According to PBEsol on r2SCAN geometries, W solute in moly disilicide (I4/mmm, No. 139) (rich limits from the elemental reference phases or the onset of spontaneous vacancy formation, neglecting secondary compound phases) (remark: the same calculation in r2SCAN missed its lab check; may not be converged with the cell's size; this route is in doubt) has an equilibrium activation energy for diffusion by the Mo vacancy mechanism, relative to its most stable site (Mo-rich limit) of 10.45 eV and an equilibrium E$_a$ for Mo-vacancy-assisted diffusion from the ground-state site, Si-rich of 8.65 eV.

At the transition-state theory on r2SCAN+rVV10 level, the reaction P-O + HCl → P-Cl + H-O of one molecule with one P-O bond in phosphorus-doped oxide (PSG) with 1 P per 8 Si (Si$_{32}$P$_4$O$_{74}$ cell) (one representative bond, r = 1.57 Å, attacked atom P (neighbors O ×4), leaving atom O (neighbors P ×1, Si ×1, bond angle 134°)) (remark: not checked against measurements; the glass is a bond-switching model; rough, as the saddle's unstable mode wasn't resolved; no tunnelling or back reaction) shows a log10 of the attempt frequency in s⁻¹ at 900 °C, including the zero-point energy factor of 11.5.

At the rev-vdW-DF2 level, the reaction Mo(N(CH3)2)4* → Mo(N(CH3)2)3* + N(CH3)2* on Mo(110) precovered with 11.4 O per nm² (slab area 1.75 × 10⁻¹⁴ cm² per cell) (remark: this method missed its lab check on clean surfaces' barriers; the layer has a lower arrangement that the search missed; the saddle has no imaginary mode on a rigid slab; the layer rearranges into a higher form than its reference, and a lower one may exist; getting through the layer probably has a higher barrier) shows an energy of the activated complex relative to the reactant in the gas phase of -1.93 eV.

According to transition-state theory on rev-vdW-DF2//r2SCAN+rVV10, tetrakis(dimethylamido)hafnium adsorbed on OH/NH-covered β-Si$_3$N$_4$(0001), with 6.0 OH nm⁻² and 6.0 NH nm⁻² (1.50 nm² of surface per supercell) (remark: not checked against measurements; the slab has a lower form) has a base-10 logarithm of the rate constant for desorption of the intact molecule in s⁻¹ at 150 °C of 11.4.

At the r2SCAN+rVV10 level, the reaction SiH2Cl2(g) → SiH2Cl* + Cl* (dissociative adsorption) at the two atoms of one dimer (bare Si and bare Si) on (001)-(2×1) surface of Si$_{0.5}$Ge$_{0.5}$, hydrogen-terminated away from the reaction site (slab model with a 2.46 nm² lateral cell) (remark: not checked against measurements; one random arrangement of the alloy) shows an adsorption energy prior to reaction, negative for binding of -0.39 eV and an energy of reaction, from isolated reactants to product of -2.36 eV.

At the HSE06 level, B on Si's site next to a vacancy of O in α-quartz SiO2 (P3221) (charge 0, spin 1/2, about C1 symmetry, nucleus: O with 2 Si at 1.61 to 1.62 Å, 1.62 Å from the atom with the most spin, the lower in isotropic coupling's size of 2 such) shows a p contribution to the site's PAW-sphere spin magnetisation of 0.032 electrons.

According to rev-vdW-DF2, MeOH adsorbed on bare C54-TiSi2(001) (molecular adsorption, coverage 0.64 nm⁻²) (remark: not checked against measurements; the thin slab distorts; the surface is metastable, as it has a lower form) has an electronic adsorption energy ΔE$_{ads}$, exothermic negative of -1.09 eV.

According to r2SCAN, a Zn atom (bonded to 4 O; to 5 O without the defect; 2.35 Å from the defect) at an O vacancy (charge +2; the missing O was bonded to 1 In and 2 Zn; nearest metals In at 2.2 Å, Zn at 2.4 Å, Zn at 2.5 Å, Ga at 2.7 Å and Ga at 2.8 Å) in amorphous form of InGaZnO$_4$ (remark: such values missed their lab check; a learned potential made the glass) has a C_Q(⁶⁷Zn) of -16.5 MHz and a η (EFG) of 0.78.

At the RPBE on r2SCAN geometries level, In diffusion via vacancies in scandium trialuminide (Pm-3m, No. 221) (substituting for Al, as a complex with a vacant Al site) (remark: the same calculation in r2SCAN missed its lab check) shows an activation energy of diffusion at a fixed vacancy concentration of 0.81 eV.

At the r2SCAN+rVV10 level, P42/nmc tetragonal HfO$_2$, Al on 6.25% of cation sites, compensating O vacancies on 1.56% of O sites (lattice-matched to the polar phase's (111) plane under +3% biaxial strain, own minimum-energy orientation, cation disorder from a single Hf$_{30}$Al$_2$O$_{63}$ SQS) (remark: the tetragonal cell is distorted, and is tetragonal only on average) shows an ECN(Al) of 4.6, an average length of bonds to Al of 1.859 angstrom, an ECN(Hf) of 6.3, an average length of bonds to Hf of 2.121 angstrom, an ECN(O) of 3.1 and an average length of bonds to O of 2.100 angstrom.

According to TASK on r2SCAN geometries, Si (Fd-3m) doped with 1.85 at.% substitutional B (9.2×10²⁰ cm⁻³) (periodic neutral impurities, r2SCAN lattice of the undoped host, spin-orbit coupling neglected) (remark: the same calculation in HSE06 missed its lab check) has a calculated bandgap shift upon doping, measured between the host-like band edges of -0.020 eV.

According to rev-vdW-DF2, the band of the Hf-O stretch of OH bonded to Hf (mixed with the torsion of OH bonded to Hf; one mode per cell) at the reacting site after the step (O)2HfCl2* + H2O → (O)2HfCl(OH)* + HCl (earlier: HfCl4 binds at O-H and loses Cl as HCl, then the grafted group loses Cl as HCl to another O-H) on hydroxylated monoclinic HfO2(-111), with 2.3 terminal OH and 2.3 bridging OH per nm² (1.3 nm² cell) (remark: the product may have lower forms) has an average length of the stretching bonds of 2.045 angstrom.